Calculated properties

When a full inhibitor layer of 1,3-dimethylimidazol-2-ylidene (bound by IMe → C5H7N2* + ½ H2) on clean Mo(110) surface (1.54 nm² cell, 2.6 molecules per nm²) is calculated with rev-vdW-DF2//r2SCAN+rVV10 (remark: r2SCAN+rVV10 missed its lab check on layers' densities and losses), the total reaction energy of the layer divided by its number of molecules is -2.56 eV and the reaction energy for re-adsorption of the most weakly bound molecule is -1.83 eV.
We ran RPBE//r2SCAN+rVV10 on a full inhibitor layer of HCOOH (bound by HCOOH → CHO2* + ½ H2) on bare TiN(100) (1.78 nm² cell, 5.6 molecules per nm²) (remark: r2SCAN+rVV10 missed its lab check on layers' densities and losses; its electronic state is in doubt) and found that its total reaction energy of the layer divided by its number of molecules is -1.39 eV and its reaction energy for re-adsorption of the most weakly bound molecule is -1.04 eV.
We ran optB88-vdW//r2SCAN+rVV10 on a full inhibitor layer of tris(dimethylamino)(methyl)silane (bound by SiMe(NMe2)3 → SiC5H15N2* + C2H6N*) on clean W(110) surface (1.48 nm² cell, 1.3 molecules per nm²) (remark: r2SCAN+rVV10 missed its lab check on layers' densities and losses) and found that its total reaction energy of the layer divided by its number of molecules is -2.87 eV and its reaction energy for re-adsorption of the most weakly bound molecule is -2.29 eV.
When a full inhibitor layer of CF3COOH (bound by CF3COOH + OH* → C2O2F3* + H2O) on a-Al2O3 (7.2 OH/nm²) (1.11 nm² cell, 3.6 molecules per nm²) is calculated with ωB97M-V//r2SCAN+rVV10 (remark: r2SCAN+rVV10 missed its lab check on layers' densities and losses; one patch of a glass that a learned potential made; the slab has a lower form), the total reaction energy of the layer divided by its number of molecules is -0.66 eV and the reaction energy for re-adsorption of the most weakly bound molecule is -0.33 eV.
When a full inhibitor layer of (dimethylamino)trimethylsilane (bound by SiMe3(NMe2) + H* → SiC3H9* + C2H7N) on a-TiO2 (4.1 OH/nm²) (1.46 nm² cell, 3.4 molecules per nm²) is calculated with ωB97M-V//r2SCAN+rVV10 (remark: r2SCAN+rVV10 missed its lab check on layers' densities and losses; one patch of a glass that a learned potential made), the total reaction energy of the layer divided by its number of molecules is -1.06 eV and the reaction energy for re-adsorption of the most weakly bound molecule is -1.02 eV.
We ran optB88-vdW//r2SCAN+rVV10 on a full inhibitor layer of CF3COOH (bound by CF3COOH → C2O2F3* + ½ H2) on clean Ru(0001) surface (1.57 nm² cell, 6.3 molecules per nm²) (remark: r2SCAN+rVV10 missed its lab check on layers' densities and losses) and found that its total reaction energy of the layer divided by its number of molecules is -1.48 eV and its reaction energy for re-adsorption of the most weakly bound molecule is -0.50 eV.
When a full inhibitor layer of butyltrihydroxysilane (bound by Si(nBu)(OH)3 + H* → SiC4H11O2* + H2O) on a-SiO2 (4.1 OH/nm²) (1.45 nm² cell, 2.8 molecules per nm²) is calculated with r2SCAN+rVV10 (remark: this method missed its lab check on layers' densities and losses; one patch of a glass that a learned potential made; the slab has a lower form), the total reaction energy of the layer divided by its number of molecules is -0.83 eV and the reaction energy for re-adsorption of the most weakly bound molecule is -0.93 eV.
We ran optB88-vdW//r2SCAN+rVV10 on a full inhibitor layer of (dimethylamino)trimethylsilane (bound by SiMe3(NMe2) → SiC5H14N* + ½ H2) on bare Cu(110) (1.08 nm² cell, 1.9 molecules per nm²) (remark: r2SCAN+rVV10 missed its lab check on layers' densities and losses) and found that its total reaction energy of the layer divided by its number of molecules is -0.62 eV and its reaction energy for re-adsorption of the most weakly bound molecule is -0.61 eV.
We ran HSE06-D3(BJ)//r2SCAN+rVV10 on a full inhibitor layer of trichloro(propyl)silane (bound by Si(nPr)Cl3 + H* → SiC3H7Cl2* + HCl) on a-HfO2 (6.7 OH/nm²) (1.19 nm² cell, 2.5 molecules per nm²) (remark: r2SCAN+rVV10 missed its lab check on layers' densities and losses; one patch of a glass that a learned potential made) and found that its total reaction energy of the layer divided by its number of molecules is -0.95 eV and its reaction energy for re-adsorption of the most weakly bound molecule is -0.75 eV.
When a full inhibitor layer of butyltrihydroxysilane (bound by Si(nBu)(OH)3 + NH2* → SiC4H11O3* + NH3) on amorphous Si3N4 with surface densities of 4.3 NH2 and 4.3 NH per nm² (1.16 nm² cell, 3.4 molecules per nm²) is calculated with optB88-vdW//r2SCAN+rVV10 (remark: r2SCAN+rVV10 missed its lab check on layers' densities and losses; one patch of a glass that a learned potential made; the slab has a lower form), the total reaction energy of the layer divided by its number of molecules is -1.66 eV and the reaction energy for re-adsorption of the most weakly bound molecule is -1.82 eV.
When a full inhibitor layer of butylphosphonic acid (bound by BuPO3H2 + OH* → PC4H10O3* + H2O) on amorphous WO3 with 4.1 OH/nm² (model of the native oxide on W) (1.46 nm² cell, 1.4 molecules per nm²) is calculated with rev-vdW-DF2//r2SCAN+rVV10 (remark: r2SCAN+rVV10 missed its lab check on layers' densities and losses; one more molecule would fit; one patch of a glass that a learned potential made), the total reaction energy of the layer divided by its number of molecules is -1.06 eV and the reaction energy for re-adsorption of the most weakly bound molecule is -1.00 eV.
We ran r2SCAN+rVV10 on a full inhibitor layer of bis(dimethylamino)dimethylsilane (bound by SiMe2(NMe2)2 → SiC4H12N* + C2H6N*) on bare TiSi2(001) in the C54 phase (1.57 nm² cell, 1.3 molecules per nm²) (remark: this method missed its lab check on layers' densities and losses; the slab has a lower form) and found that its total reaction energy of the layer divided by its number of molecules is -2.09 eV and its reaction energy for re-adsorption of the most weakly bound molecule is -2.15 eV.
We ran r2SCAN+rVV10 on a full inhibitor layer of acetylacetone (enol) (bound by Hacac + OH* → C5H7O2* + H2O) on Ru(0001) surface covered by disordered RuO2 with 3.8 OH/nm² (Ru native-oxide model) (1.57 nm² cell, 2.5 molecules per nm²) (remark: this method missed its lab check on layers' densities and losses; one patch of a glass that a learned potential made; sensitive to the site) and found that its total reaction energy of the layer divided by its number of molecules is -0.49 eV and its reaction energy for re-adsorption of the most weakly bound molecule is 0.10 eV.
When a full inhibitor layer of aniline (bound by aniline → C6H6N* + H*, opening a bond of the surface) on Si(100)-(2×1):NH2,H (one pair per dimer, NH2 confined to one side of the dimer row) (1.18 nm² cell, 2.5 molecules per nm²) is calculated with ωB97M-V//r2SCAN+rVV10 (remark: r2SCAN+rVV10 missed its lab check on layers' densities and losses; this layer may not form), the total reaction energy of the layer divided by its number of molecules is -0.91 eV and the reaction energy for re-adsorption of the most weakly bound molecule is -0.90 eV.